Calculated properties

bare (110)-oriented tungsten surface, C atom (in C8H23HfN4; bonded to 2 H and N, and to 3 W of the surface) of reacted Hf(NMe2)4 (split into C8H23HfN4 (on W) and H (on W)), 0.88 nm⁻² coverage by r2SCAN ΔSCF on r2SCAN+rVV10 geometries (remark: its lab check passed, but had no case like this; other products may be lower) => core-level C 1s binding energy (from the Fermi level, calibrated to one measured line) 285.46 eV
gas-phase reaction BiH2(hmds) → BiH + SiMe3(NHSiMe3), hmds: bis(trimethylsilyl)amido by CCSD(T)//PBE0-D3(BJ) (remark: not checked against measurements; spin-orbit coupling is treated only roughly) => reaction enthalpy at 298 K -9.2 kJ/mol
amorphous oxide with a metal composition of In:Ga:Zn = 10:1:1, O atom (bonded to 4 In at 2.15 to 2.38 Å), defect-free, melt-quenched sample 2 by DFT-r2SCAN (remark: such values missed their lab check; a learned potential made the glass) => quadrupole coupling C_Q of ¹⁷O 2.78 MHz, field-gradient asymmetry η 0.48
aqueous half-reaction [MoOCl2(OH)2(H2O)]⁻ + H⁺ + e⁻ ⇌ [MoCl2(OH)3(H2O)]⁻ by ωB97M-V/C-PCM//B3LYP-D4 with no outer waters (remark: the same calculation in ωB97M-V/SMD missed its lab check) => standard reduction potential vs SHE -0.04 V